First-principles data

formula & space group & case & functional & remark & result \\
\hline
orthorhombic Cu₂ZnSiSe₄ & - & iron at the copper position, site fraction 1/8 & r2SCAN0 & - & theoretical E_LUMO − E_HOMO 1.919 eV; total spin moment ms of the cell 3 μ_B; largest local spin magnetic moment μ_spin 2.837 μ_B \\
Ta₄Mo(101̄1) slab & R3̄m, rhombohedral & 11.5 Å thick layer & r2SCAN+rVV10 & - & work function Φ 3.75 eV \\
KAg₃ZrSe₄ & P4̄3m, cubic & bromine at the selenium position, site fraction 1/16 & HSE & doubtful: it includes the strain energy of another functional's geometry & substitution energy E_sub 1.35 eV \\
CsCaSbBr6 & P312 & (11-20) surface, 14.7 Å film & HISS & doubtful: it includes the strain energy of another functional's geometry & γ_surf 0.13 J/m² \\
MgZrTiO5 & Cm & neutral O vacancy (site 5 of 10), 48-atom cell, from the pure elements & GGA-PBEsol & - & energy of formation 5.52 eV \\
L10 TaIr(110) slab & - & 10.1 Å thick layer & HSE & - & work function Φ 4.68 eV \\
Sc₂In₃GaN₆ & Cm, monoclinic & arsenic at the nitrogen position (site 6 of 6), site fraction 1/24 & HSE & - & theoretical largest spacing between adjacent energy levels near the Fermi level 1.611 eV; theoretical E_LUMO − E_HOMO 1.611 eV \\
TiMoSi & Pnma & Re substituting for Mo, 1 in 8 & GGA-PBEsol & - & substitution energy E_sub 0.08 eV \\
LaNiRuGe₂(100) slab & I4̄m2, tetragonal & 12.2 Å thick layer & r²SCAN & - & mean nearest-neighbour (NN) spacing 2.486 Å; distance between the top and bottom atomic planes of the slab 10.71 Å; minimum distance between any two atoms 2.277 Å \\
Nb5Cu & P4/mmm & (110) surface, 4.7 Å film & r2SCAN+SOC & - & N(E) within ~0.2 eV of EF 1.231 states/eV per atom \\
PtPd2Cu & Cmcm & (001) surface, 9.6 Å film & GGA-PBEsol & - & work function Φ 5.37 eV \\
Mn(110) slab & Pm3̄n, cubic & 8.5 Å thick layer & MEAM (force field) & - & γ_surf 1.42 J/m² \\